First-principles data

crystal & case & method & shortest O-Ru distance [Å] & Bader charge of the O solute [e] & Voronoi volume of the O solute [Å³] \\
\hline
hcp Ru asymmetric 70° GB (10 6̄ 4̄ 1)/(8 6̄ 2̄ 9̄) with interstitial O & stability rank 115 (of 137 sites, from the most stable down) by ML interatomic potential, 0.99 solute atoms per nm² of area & DFT (r2SCAN) & 2.03 & -0.98 & 11.2 \\